According to PBEsol, MnO6Se2 in P21/c (+1.5% [001] uniaxial strain) has a net spin moment of 0.33 μ_B/atom.

At the HSE06 level, MgTiS3 in P1 (+1.5% shear strain between [100] and [010]) (remark: doubtful: the differences between the cells may be largely numerical noise or rounding) shows a calculated minimum direct band gap of 0.945 eV.

According to r2SCAN, Sn4S5Se3 in R3m (-2.25% uniaxial strain along [1-100]) has a ⟨ε⊥⟩ of 0.538 %.

At the PBE level, AlInN2 in Cm (remark: doubtful) shows an electron effective mass of 0.32 mₑ.

According to PBEsol, Ge11Si in Cm (-0.5% (010) biaxial strain) has a strain energy of 0.631 meV per atom and an average in-plane normal stress (+ tensile, − compressive) of -0.835 GPa.

At the PBE+D3(BJ) level, MoTe4W in P21/m (+3% [010]/[001] shear strain) shows a mean nearest-neighbour distance of 2.732 angstrom, a shortest Mo nearest-neighbour distance of 2.700 angstrom and a distance from Mo to its farthest first-shell neighbor of 2.874 angstrom.

According to PBEsol, AlGa3P2Sb2 in P3m1 has a volume per atom of 24.2 Å³ per atom.

At the PBE level, O4SiTi in C2/m (+3% [010] uniaxial strain) shows a calculated minimum direct band gap of 2.687 eV.

According to PBE, C2TaW in R-3m (-1.5% (10-10) biaxial strain) has a perpendicular strain ε⊥ along the (10-10) normal of 1.186 %.

According to PET-OMAD-S (machine-learned potential), AlB5N6 in P3m1 has an elastic stiffness constant C44 of 152.4 GPa, a νH of 0.204, a HV (empirical estimate) of 35.51 GPa, a longitudinal wave speed cL in a polycrystal of 13.54 km s⁻¹, a speed of sound (shear waves, polycrystal) of 8.255 km s⁻¹ and an elastic Debye temperature θD of 1446 K.

At the revPBE level, Pt2AgCu3 in Pm (remark: doubtful: it includes the strain energy of another functional's geometry) shows a formation enthalpy of -0.02 eV atom⁻¹.

According to AM05, Ge2Se3Sn in P-3m1 (+3% (0001) biaxial strain) has a volume per atom of 23.9 Å³ per atom.

According to PET-OMAD-S (machine-learned potential), CdPbSSe in R3m (+0.5% biaxial strain in the (11-20) plane) has a strain energy of 0.342 meV per atom and an average in-plane normal stress (+ tensile, − compressive) of 0.444 GPa.

At the GFN1-xTB (tight binding) level, S5Se3Zr4 in Pm (remark: doubtful: it relaxed to a cell whose proportions differ from the given one's by over 8%) shows a volume per atom of 22.8 Å³ per atom.

At the PBE+D3(BJ) level, As2STe2 in R3m shows a volume per atom of 24.1 Å³ per atom.

According to r2SCAN, La2MnAlO6 in P4/mmm (at 8 GPa) (remark: doubtful) has a net spin moment of 0.40 μ_B/atom.

According to r2SCAN, C4Ta3Ti in Cmmm has a formation enthalpy of -0.85 eV atom⁻¹.

At the WC level, CNTa2 in P4/nmm (+1% (100) biaxial strain) shows a volume per atom of 10.9 Å³ per atom.

At the AM05 level, C2MoSi in P-4m2 (+3% (001) biaxial strain) shows a volume per atom of 11.9 Å³ per atom.

At the PBEsol level, O3SiZn in R32 (+2% (0001) biaxial strain) shows a strain energy of 10.70 meV per atom and an average in-plane normal stress (+ tensile, − compressive) of 9.774 GPa.

According to PET-OMat-S (machine-learned potential), InNi2Sb in P4/mmm has a Voigt–Reuss–Hill shear modulus of 11.05 GPa, a Hill-averaged Young's modulus of 32.01 GPa, an elastic stiffness constant C11 of 115.4 GPa, an elastic stiffness constant C12 of 100.9 GPa, an elastic stiffness constant C13 of 95.76 GPa and an elastic stiffness constant C33 of 125.5 GPa.

At the LAK level, Mo2N3V in P-3m1 (at a pressure of 1.5 GPa) shows a density of states within about 0.2 eV of the Fermi energy of 0.634 states/eV per atom.

At the PBE level, PdPtTa6 in P4/mmm shows a calculated band gap of 0.00 eV.

According to PBEsol, Al2GeN4Zn in Pm (same cell size and shape as ZnAl2SnN4) has an electron effective mass of 0.19 mₑ.